Simulation summary

| compound | symmetry | method | result |
|---|---|---|---|
| Au2FeLa6 | P21/c, monoclinic | r²SCAN | bare plasma frequency ωpl 1.76 eV; Fermi velocity vF (rms) 1.92 ×10⁵ m/s; ρ0λ product 33.1 ×10⁻¹⁶ Ω m²; lowest Drude plasma frequency 1.71 eV; largest principal value of ωp 1.79 eV; best-axis ρλ 31.5 ×10⁻¹⁶ Ω m² |
| Sc2OsIr | Fm-3m | r²SCAN | bare plasma frequency ωpl 7.18 eV; Fermi velocity vF (rms) 8.44 ×10⁵ m/s; ρ0λ product 8.56 ×10⁻¹⁶ Ω m² |
| MgRh3Y2 | P-3m1, trigonal | r²SCAN | bare plasma frequency ωpl 4.36 eV; Fermi velocity vF (rms) 6.76 ×10⁵ m/s; ρ0λ product 18.0 ×10⁻¹⁶ Ω m²; lowest Drude plasma frequency 4.10 eV; largest principal value of ωp 4.48 eV; best-axis ρλ 17.1 ×10⁻¹⁶ Ω m² |
| Mg2Pd5Si | Pbam, orthorhombic | r²SCAN | bare plasma frequency ωpl 3.50 eV; Fermi velocity vF (rms) 5.74 ×10⁵ m/s; ρ0λ product 25.2 ×10⁻¹⁶ Ω m²; lowest Drude plasma frequency 3.45 eV; largest principal value of ωp 3.53 eV; best-axis ρλ 24.2 ×10⁻¹⁶ Ω m² |